CaRhSi3 in I4mm, on the lattice of CaRhGe3 | optB88-vdW | density of states within about 0.2 eV of the Fermi level 0.394 states/eV per atom
wurtzite cadmium telluride, +0.5% [0001] uniaxial strain | PBEsol | energy relative to the unstrained cell 0.106 meV/atom | uniaxial stress, positive in tension 0.283 GPa
KNbO3 in Amm2, +1.6% biaxial strain in the (010) plane | MS-B86bl | calculated band gap 2.73 eV
Hf2NbC3 in P-3m1 | PET-OMat-S (machine-learned potential) | energy of formation -0.87 eV per atom